First-principles data

[PBE0-1/3] Cu₂SbPS₆ (Cm, no. 8) (remark: doubtful: it includes the strain energy of another functional's geometry): mixing energy relative to CuPS₃ and CuSbS₃ in the C2/m structure = 6.901 meV atom⁻¹